Simulation summary

LiMgBO3 in P-1 by MACE-MPA-0+D3(BJ) (machine-learned potential) (remark: without LO-TO splitting) => top zone-centre optical mode 1234 1/cm
Al$_{3}$PSb$_{2}$ in I$\bar{4}$m2 by GGA-PBEsol (remark: without LO-TO splitting) => top zone-centre optical mode 380 1/cm
AlLaZnIn$_{2}$ in I4mm by r²SCAN => E$_{f}$ -0.5 eV per atom
V$_{2}$RhPt in P4/mmm by r²SCAN => volume 14 Å3/atom